DFT results

According to DD-r2SCAN + one-dimensional multiphonon theory with HSE06 coupling, a complex of a Ga-on-Hf substitution and an O vacancy in HfZrO4 (Pc) (on the O site with 2 Hf + 1 Zr neighbours at a mean 2.11 Å, net spin 1 μB at charge +2 and 0 μB at charge +1) (remark: the host also self-traps holes; from an extrapolated curve; such values missed their lab check badly, and real capture can be far faster) has a direct non-radiative multiphonon capture cross-section for holes at 300 K, defect initially in charge state +1 of 9.2e-17 cm².
According to rev-vdW-DF2 on r2SCAN+rVV10 geometries, the reaction Si-H + NH3 → Si-NH2 + H2 of one molecule with one Si-H bond in silicon-rich amorphous SiN:H network in which H makes up 13% of the atoms (Si52N56H16 cell) (at one 1.48 Å bond picked as typical, with the attacked Si bonded to H at 1.48, N at 1.75, N at 1.77 and Si at 2.41 Å, and the leaving H to 1 Si) (remark: the same calculation in r2SCAN+rVV10 missed its lab check on reaction energies; the glass is a bond-switching model; other bonds change too) has an E_products − E_reactants (free molecule and empty glass as reactants, byproduct removed to the gas phase) of -0.31 eV.